Calculated properties

gaseous Ta(OH)⁺, quartet, cation of: hydroxotantalum / PBE0-D3(BJ)//ωB97X-D3(BJ) (remark: the doublet is spin-contaminated, so the true gap may differ much; a ground state's spin is unsure) / ΔE_elec (doublet − quartet): 0.36 eV
amorphous Si3N4 with 4.3×10¹⁴ cm⁻² NH2 and 4.3×10¹⁴ cm⁻² NH, reaction [C2H3O2]* + WCl5 → Cl* + [C2H3O2]WCl4 at a full inhibitor layer of acetic acid (bound by AcOH + NH2* → C2H3O2* + NH3; 4.3 per nm²), less one molecule per cell,, surface cell area 1.16 nm² / r2SCAN+rVV10 (remark: one patch of a glass that a learned potential made; the slab has a lower form) / transition-state W–O distance (reacting atoms): 2.10 Å / transition-state Cl–Si distance (reacting atoms): 2.81 Å / transition-state W–Cl distance (reacting atoms): 2.32 Å / transition-state O–Si distance (reacting atoms): 2.41 Å
gaseous SnF2Cl, name: chlorodifluorotin / ωB97X-D3(BJ) / zero-point energy: 0.129 eV
the W2N (fcc metal with ordered N in half of its octahedral holes)(001) / fcc Ir(111) junction, listed from the bottom up, matched at 5:15 surface cells, strained by up to 2.1%, each crystal's close-packed rows turned from the last one's by 4° / DFT (r2SCAN) (remark: this method missed its lab check; an idealized interface; it has moments that may be an artifact; a lower structure may exist) / work of adhesion (W_adh) between the lower W2N slab and the upper iridium slab: 4.46 J/m^2
non-crystalline In–Ga–Zn oxide with [In]:[Ga]:[Zn] = 3:1:2, O atom (neighbours In at 2.12 Å (which has 4 O), In at 2.17 Å (5 O), Zn at 2.18 Å (4 O), In at 2.22 Å (5 O); 2.54 Å from the defect) at interstitial H (charge -1; as H on metal; nearest metals Zn at 1.8 Å, In at 1.8 Å, Ga at 2.3 Å, Zn at 2.6 Å and In at 3.5 Å) / DFT (r2SCAN) (remark: such values missed their lab check; a learned potential made the glass; usually not the lowest form at this charge) / C_Q(¹⁷O): -3.03 MHz / electric-field-gradient (EFG) asymmetry η: 0.24
a-InGaZnO4 cooled at a rate of 3 × 10¹² K/s, O atom (bonded to 1 In and 3 Zn at 1.91 to 2.16 Å), defect-free, melt-quenched sample 4 / LAK on r2SCAN geometries (remark: such values missed their lab check; a learned potential made the glass) / C_Q(¹⁷O): 1.57 MHz
bct In / PBEsol + Boltzmann transport with electron-phonon scattering (remark: the same calculation in r2SCAN missed its lab check on Hall coefficients for a constant mean free path; the functionals disagree on the Hall coefficient's sign) / initial slope dρ_H/dB of the ordinary Hall resistivity for B ∥ a at 295 K (negative if electron-like): -0.033 ×10⁻¹⁰ m³/C / low-field ordinary Hall coeff. (295 K, B ∥ c, n-type negative): 0.314 ×10⁻¹⁰ m³/C / orientation-averaged normal Hall coefficient at 295 K (low field, negative for n-type conduction): 0.083 ×10⁻¹⁰ m³/C / phonon-limited μ_H at 295 K (from directional averages): 1.2 cm² V⁻¹ s⁻¹
gas-phase dissociative ionization e⁻ + ZnCp → Zn + Cp⁺ + 2 e⁻ / r2SCAN-D4//ωB97X-D3(BJ) (remark: not checked against measurements) / thermochemical threshold E_th(0 K): 8.97 eV
rocksalt Al0.67Sc0.33N co-doped with 2.08% Be on the cation sublattice and 2.08% O on the anion sublattice, σ = 0, single SQS configuration, Al31Sc16BeN47O / DFT-LDA (remark: the same calculation in r2SCAN+rVV10 missed its lab check) / relative energy (wurtzite phase = 0): 10.5 meV per formula unit
non-crystalline In–Ga–Zn oxide with [In]:[Ga]:[Zn] = 5:1:3, In atom (with a share of the trapped electrons; neighbours O at 2.18, 2.19, 2.28, 2.31 and 2.52 Å; nearest metal In at 2.91 Å; 1.89 Å from the defect) at an O vacancy holding one H (charge -1; as H on metal; the missing O was bonded to 2 In, 1 Ga and 1 Zn; nearest metals In at 1.8 Å, In at 1.9 Å, In at 2.7 Å, In at 3.3 Å and Ga at 3.6 Å) / DFT (r2SCAN) (remark: not checked against measurements; a learned potential made the glass; it may ionize in a larger cell; metals trap two of the electrons, and in HSE06 such forms are almost never as stable as charge +1; without the cell's charged background, about 0.2 eV higher per unit of positive charge; with the core hole its sign may differ) / initial-state ΔBE(In 1s) vs. the In mean in the defect-free film: 0.28 eV / In 1s binding energy shift in the initial-state approximation, relative to the same atom without the defect: 0.49 eV
a-Al2O3 (7.2 OH/nm²), reaction O-H* + PCl3 → O-PCl2* + HCl, 1.11 nm² surface unit cell, gas-phase pressure of 10 Pa / transition-state theory on r2SCAN+rVV10 (remark: not checked against measurements; one patch of a glass that a learned potential made; other bonds change too; the slab has a lower form) / Arrhenius activation energy for product desorption into the gas phase at 250 °C: 0.42 eV / lg(A/s⁻¹), desorption of the gaseous product, T = 250 °C: 14.9 / log10 of the desorption rate constant of the gaseous product in s⁻¹ at 250 °C: 10.8
C1 Ta1 [No. 225], Mn in solid solution, Δμ_i ≤ 0 and vacancy E_f ≥ 0 as the only bounds on the rich limits, no limits from other compounds / PBEsol on r2SCAN geometries (remark: not checked against measurements) / Q_int (equilibrium, Ta-rich, from the most stable site): 5.99 eV / Q_int (equilibrium, C-rich, from the most stable site): 6.42 eV
MoOBr3(ads) on Mo(111) / rev-vdW-DF2 (remark: some starts fell apart, so it may be short-lived) / adsorption-induced change in zero-point energy: 0 eV / adsorbate net charge from Bader charge analysis: -1.77 e / adsorbate-induced work function change, one adsorbate per 1.2 nm²: 0.43 eV / highest harmonic vibrational frequency of the adsorbate: 461 cm⁻¹
bare W(110), bis(ethylbenzene)molybdenum adsorbed on a full inhibitor layer of aniline (bound by aniline → C6H6N* + ½ H2; 2.0 per nm²), 1.48 nm² cell / r2SCAN+rVV10 (remark: not checked against measurements; a structure isn't fully relaxed) / adsorption energy for molecular (undissociated) adsorption, negative if favorable: -1.20 eV
clean (2×1)-reconstructed Si0.5Ge0.5(001), reaction SiH2Cl2(g) → SiHCl2* + H* (dissociative adsorption) at the two atoms of one dimer (bare Si and bare Si), 2.46 nm² supercell / rev-vdW-DF2//r2SCAN+rVV10 (remark: not checked against measurements; one random arrangement of the alloy) / reactant adsorption energy (negative if bound): -0.37 eV / reaction energy ΔE, separated reactants → product: -2.08 eV
isolated neutral Mg–Sb atom pair, lowest-lying state found, unrestricted orbitals / scalar-relativistic r2SCAN / expectation value of the S² operator with the atoms 1.2 Å apart: 0.76 / expectation value of the S² operator with the atoms 1.3 Å apart: 0.76 / expectation value of the S² operator with the atoms 1.4 Å apart: 0.76 / expectation value of the S² operator with the atoms 1.5 Å apart: 0.76 / expectation value of the S² operator with the atoms 1.6 Å apart: 0.78 / expectation value of the S² operator with the atoms 1.8 Å apart: 0.78
α-GeSe [No. 62], arsenic atom occupying a germanium lattice site (As_Ge) / r2SCAN+rVV10 with HSE06 band edges (remark: this method missed its lab check) / max. stable charge state q: 1 e / lower end of the stable charge-state range: -1 e
the gas-phase reaction Sn(OiPr)4 → Sn(OH)(OiPr)3 + propene / ωB97M(2)//PBE0-D3(BJ) (remark: not checked against measurements) / one-step activation enthalpy at 298 K: 244.5 kJ mol⁻¹
bare bixbyite In2O3(111), reaction Hf(NMe2)4 → Hf(NMe2)3* + NMe2* (dissociative adsorption), 1.78 nm² supercell / HSE06-D3(BJ)//r2SCAN+rVV10 (remark: r2SCAN+rVV10 missed its lab check on barriers; a higher saddle may lie on the way; the saddle covers only a later part of the step) / activation energy with respect to the adsorbed reactant: 0.92 eV / transition-state energy relative to the separated reactants: -2.47 eV / overall kinetic barrier (largest cumulative energy climb between any state and a later one): 0.92 eV
Ga1 N1, iron in an interstitial position (Fe_i), charge +2, spin 2, about Cs symmetry, nucleus: Ga with 4 N at 1.93 to 1.98 Å, 4.06 Å from the atom with the most spin, mean of 2 alike / r2SCAN on HSE06 geometries (remark: the isotropic part lacks core polarization; in a test radical the isotropic part was over 25% off the all-electron value) / A_iso(⁶⁹Ga): 26.0 MHz / anisotropic part (A∥ − a_iso)/2 of the ⁶⁹Ga hyperfine interaction: 1.85 MHz
gaseous SnH3(iPr), name: trihydrido(isopropyl)tin / PBE0-D3(BJ)//ωB97X-D3(BJ) (remark: not checked against measurements; the ion is at best metastable) / adiabatic electron affinity: -0.46 eV / vertical electron detachment energy of the anion: 0.98 eV
non-crystalline In–Ga–Zn oxide with [In]:[Ga]:[Zn] = 1:1:2, O atom (neighbours Zn at 1.93 Å (which has 4 O), Zn at 2.01 Å (4 O), Zn at 2.03 Å (4 O), In at 2.11 Å (5 O)), quenched structure 2, no defects, broadening of 1 eV, energy axis shifted so the ZnO peak matches experiment / LAK with a full core hole on r2SCAN geometries (remark: not checked against measurements; a learned potential made the glass) / O K-edge XAS peak cross-section (1st of 3 peaks): 1.15 Mb / O K-edge XANES peak height (absolute cross section, 2nd of 3 peaks): 0.82 Mb / O K-edge XANES intensity at the top of peak 3 of 3 (as a cross section): 0.43 Mb
a-InZnO (In:Zn = 1:1), O atom (bonded to 1 In and 3 Zn at 1.99 to 2.13 Å), defect-free, melt-quenched sample 3 / r2SCAN with semicore states (remark: such values missed their lab check; a learned potential made the glass) / C_Q(¹⁷O): -2.82 MHz
gaseous Mg(allyl), name: (allyl)magnesium / ωB97X-D3(BJ) / Hirshfeld charge q(Mg): 0.32 e / Hirshfeld charge of the allyl group: -0.32 e / Hirshfeld spin population ρ_spin(Mg): 0.89 / Hirshfeld spin population on the allyl ligand: 0.11